{"formula": "hydroxylated α-cristobalite SiO2(101) (single silanols, 4.9 OH/nm²)", "case": "band of the Si-O stretch of OH bonded to Si (mixed with the motion of the slab's own bonds; one mode per cell) at the reacting site before the step O-HfCl3* + H2O → O-HfCl2(OH)* + HCl (earlier: HfCl4 binds at O-H and loses Cl as HCl), cell area 1.6 nm²", "xc": "GGA-PBEsol", "mean internuclear distance r of the bonds taking part in the stretch [Å]": 1.643}
{"formula": "hydroxylated α-Al2O3(0001) with a bridging OH density of 15.3 nm⁻²", "case": "band of the Mo-O stretch of O bonded to Al and Mo (one mode per cell) at the reacting site before the step O-MoF5* + H2O → O-MoF4(OH)* + HF (earlier: MoF6 binds at O-H and loses F as HF), cell area 1.4 nm²", "xc": "rev-vdW-DF2", "mean internuclear distance r of the bonds taking part in the stretch [Å]": 1.772}
{"formula": "β-Si3N4(0001) with NH2 and NH coverages of 6.0 and 6.0 nm⁻²", "case": "band of the symmetric N-H stretch of hydrogen-bonded NH2 bonded to Si (one mode per cell) at the reacting site before the step N-MoF5* + N2H4 → N-MoF4(NHNH2)* + HF (earlier: MoF6 binds at N-H and loses F as HF; one surface proton had also moved), cell area 1.5 nm²", "xc": "rev-vdW-DF2", "mean internuclear distance r of the bonds taking part in the stretch [Å]": 1.023}
{"formula": "hydroxylated m-HfO2(-111) with 2.3 terminal and 2.3 bridging OH groups per nm²", "case": "band of the O-H stretch of hydrogen-bonded OH bonded to two Hf (2 modes per cell) at the reacting site before the step O-H* + SiMe3(NMe2) → O-SiMe3* + HNMe2, cell area 1.3 nm²", "xc": "rev-vdW-DF2", "mean internuclear distance r of the bonds taking part in the stretch [Å]": 1.012}
{"formula": "otherwise H-covered Si(110)", "case": "band of the Si-H stretch of SiH bonded to three Si (2 modes per cell) at the reacting site before the step PH3(g) → PH2* + H* (at two bonded surface atoms (bare Si and bare Si)), 1.3 nm² cell", "xc": "r2SCAN+rVV10", "mean internuclear distance r of the bonds taking part in the stretch [Å]": 1.496, "Cartesian spring constant between the bonded atoms along the internuclear axis [eV/Å²]": 15.7}
{"formula": "Si0.5Ge0.5(001)-(2×1) with all other surface sites capped by H", "case": "band of the Si-Si stretch of SiH3 bonded to Si (mixed with the motion of the slab's own bonds; 2 modes per cell) at the reacting site after the step Si2H6(g) → SiH3* + SiH3* (at the two atoms of one dimer (bare Si and bare Si)), cell area 2.5 nm²", "xc": "rev-vdW-DF2", "remark": "the product may have lower forms", "mean internuclear distance r of the bonds taking part in the stretch [Å]": 2.345}
{"formula": "clean AlAs(110)", "case": "band of the symmetric C-H stretch of CH3 bonded to C (3 modes per cell) at the reacting site after the step AsH2C(CH3)3(g) → AsHC(CH3)3* + H* (at two bonded surface atoms (bare Al and bare As)), cell area 1.4 nm²", "xc": "r2SCAN+rVV10", "remark": "the product may have lower forms", "mean internuclear distance r of the bonds taking part in the stretch [Å]": 1.097, "Cartesian spring constant between the bonded atoms along the internuclear axis [eV/Å²]": 28.8}
{"formula": "clean GaN(10-10)", "case": "band of the O-H stretch of OH bonded to Ga (one mode per cell) at the reacting site after the step H2O(g) → OH* + H* (at two bonded surface atoms (bare Ga and bare N)), cell area 1.3 nm²", "xc": "rev-vdW-DF2", "remark": "the product may have lower forms", "mean internuclear distance r of the bonds taking part in the stretch [Å]": 0.977}
{"formula": "SiC(0001) (4H polytype, otherwise H-capped)", "case": "band of the Si-H stretch of SiH bonded to three C (one mode per cell) at the reacting site before the step Cl* + H* → HCl(g) (at two neighbouring top atoms (Si-Cl and Si-H)), cell area 1.0 nm²", "xc": "rev-vdW-DF2", "mean internuclear distance r of the bonds taking part in the stretch [Å]": 1.499}
{"formula": "AlN(10-10) with 1 ML NH2 atop surface Al and 1 ML H atop surface N (one per site)", "case": "band of the N-H stretch of NH bonded to Al and Hf (one mode per cell) at the reacting site after the step N-H* + Hf(NEtMe)4 → N-Hf(NEtMe)3* + HNEtMe, cell area 0.9 nm²", "xc": "rev-vdW-DF2", "remark": "the product may have lower forms", "mean internuclear distance r of the bonds taking part in the stretch [Å]": 1.034}
{"formula": "hydroxylated monoclinic ZrO2(-111), with 4.5 bridging OH per nm²", "case": "band of the Si-O stretch of O bonded to Si and two Zr (mixed with the skeletal bend at Si bonded to three C and O; one mode per cell) at the reacting site after the step O-H* + SiMe3(NMe2) → O-SiMe3* + HNMe2, 1.3 nm² cell", "xc": "GGA-PBEsol", "remark": "the product may have lower forms", "mean internuclear distance r of the bonds taking part in the stretch [Å]": 1.670}
{"formula": "a-InGaZnO4 (6.9 OH/nm²)", "case": "band of the O-H stretch of OH bonded to Ga and In (2 modes per cell), cell area 1.2 nm²", "xc": "r2SCAN+rVV10", "remark": "one small patch, and a learned potential made the glass", "mean internuclear distance r of the bonds taking part in the stretch [Å]": 0.963, "Cartesian spring constant between the bonded atoms along the internuclear axis [eV/Å²]": 49.3}